Computed values

compound, symmetry, case, functional, remark, result
gaseous diethylamine (HNEt2), -, "N atom (bonded to H and 2 C), free molecule", CCSD(T) with a fixed core hole on r2SCAN+rVV10 geometries, -, core-level N 1s binding-energy shift (relative to N bonded to 3 H in gaseous NH3) -1.01 eV
Zn at the Σ13 (431)[-111] symmetric tilt grain boundary in bcc Mo, -, "substituting for Mo, 0.99 solute atoms per nm²", PBEsol + Landauer transport, the same calculation in r2SCAN missed its lab check on pure metals' clean boundaries; may not be converged, specific resistance added to the clean boundary's 0.070 fΩ m²; specific resistance 0.841 fΩ m²; mean electron reflection probability 50.8 %; Landauer conductance per area 0.6044 ×10¹⁵ S/m²
beta-gallium sesquioxide, -, "Si_Ga–Zn_Ga complex, net charge +1, electron spin 1/2, host Ga sites with 4 bonds to O averaging 1.84 Å and 4 averaging 1.84 Å, symmetry close to C1", HSE06, -, net spin on all the Ga atoms -0.02 electrons; net spin on all the O atoms 1.02 electrons; net spin on all the Si atoms 0.00 electrons; net spin on all the Zn atoms 0.00 electrons
Al3Zr (zirconium trialuminide), "I4/mmm, no. 139", "unsupported nanowire of diameter 0.94 nm with its axis along [100], made, D0_23, 16-atom axial repeat (Al12Zr4)", r2SCAN, "magnetic here, unlike the bulk, perhaps spuriously", mean change in bond length on relaxing from the ideal cut -2.0 %; largest distance between nuclei across the wire 8.3 Å
Σ5 (310)[001] symmetric tilt CSL boundary in L1₂ Al3Sc with Sc substituted by Zn, -, "replacing Sc at the most compressed boundary site, coverage of one solute atom per 1.06 nm²", r2SCAN, not checked against measurements, segregation energy from a substitutional site in bulk Al3Sc (negative if bound) -0.07 eV
glassy ZrSiO4, -, "one H2O molecule, min.-energy site, 1 cell, d(center–nearest atom) = 2.42 Å in pristine glass, min. contact d(H···O) = 1.60 Å", rev-vdW-DF2 on r2SCAN+rVV10 geometries, "not checked against measurements; a learned potential made the glass; bonds of the glass change; for the intact gas, which may also react with the glass", "solution energy (from the free gas, negative if bound) -1.06 eV"
the aqueous equilibrium [TaO(H3SiO4)(OH)3(H2O)]⁻ ⇌ [TaO(H2SiO4)(OH)3(H2O)]²⁻ + H⁺, -, "ligand, in any protonation state: silicate", ωB97M-V/SMD//B3LYP-D4 with 12 explicit outer waters plus a DLPNO-CCSD(T) correction found without them, the same calculation in ωB97M-V/SMD missed its lab check; the method's mean absolute error on like measurements is 1.9 log units, pKa at 25 °C 10.7
a-In-Zn-O (cation ratio In:Zn = 2:1), -, "O atom (bonded to 3 In; 3.96 Å from the defect) at an O vacancy with one H 4.4 Å away (charge -1; as H on metal; the missing O was bonded to 2 In and 2 Zn; the metals nearest to the vacant site are In at 1.8 Å, In at 2.0 Å, Zn at 2.2 Å, Zn at 3.2 Å and In at 3.5 Å)", r2SCAN, "not checked against measurements; a learned potential made the glass; the structure isn't a minimum in HSE06; it may ionize in a larger cell; metals trap two of the electrons, and in HSE06 such forms are almost never as stable as charge +1; without the cell's charged background, about 0.2 eV higher per unit of positive charge; with the core hole its sign may differ", initial-state O 1s binding-energy shift (relative to its element's mean in the defect-free film) 0.54 eV; initial-state O 1s binding-energy shift (relative to the same atom without the defect) -0.04 eV